crystal & space group & system & theory & remark & result \\
\hline
Y2ScAlN4 & Cm & - & r2SCAN & - & mean distance from the Al site to its 6 nearest neighbours 2.280 Å \\
ordered Sc$_{0.5}$Al$_{0.5}$N & P4/mmm, No. 123 & +1.6% biaxial strain parallel to (110), zero out-of-plane strain & PBEsol & without LO-TO splitting & highest zone-center phonon 593 cm⁻¹ \\
GePb & F$\bar{4}$3m, No. 216 & - & PBEsol & - & formation energy 0.3 eV per atom \\
Al$_{10}$Ni$_{3}$PtRh & Pm, No. 6 & - & PBEsol & - & calculated band gap 0.0 eV \\
ordered Ge$_{0.5}$Si$_{0.5}$O$_{2}$ & C2, No. 5 & - & PBEsol & - & hole mass (harmonic mean over directions) 4.546 m_e \\
AgCu5Sn2 & Pm & - & PBEsol & - & density of states within about 0.4 eV of the Fermi level 0.257 states/eV per atom \\
AlPd$_{3}$ & Pm$\bar{3}$m, No. 221 & - & SevenNet-l3i5 (machine-learned potential) & - & formation energy -0.6 eV per atom \\
AgFeO$_{4}$Pd$_{2}$ & C2/m, No. 12 & - & CHGNet 0.3.0 (machine-learned potential) & - & lowest optical phonon at the zone centre (negative if imaginary) 50.02 cm⁻¹ \\
Ba2PbHf3O9 & P4/mmm & -1.5% biaxial strain in the (110) plane & PBE & doubtful & electron effective mass 0.56 electron masses \\
ordered InP$_{0.5}$As$_{0.5}$ & P$\bar{4}$m2, No. 115 & - & PBEsol & - & shear modulus (Hill average) 29.47 GPa; Young's modulus (Hill average) 76.21 GPa; elastic constant C11 107.3 GPa; elastic constant C12 28.68 GPa; elastic constant C13 48.39 GPa; elastic constant C33 86.69 GPa \\
CuFe$_{5}$Se$_{6}$ & P$\bar{3}$m1, No. 164 & -3% uniaxial deformation along [11$\bar{2}$0] & PBEsol & doubtful & spin polarisation near the Fermi level -28.86 %; largest spin moment on one atom 1.929 μB \\
NaSbF6 & Fm-3m & - & RPBE & - & electron effective mass 0.97 electron masses \\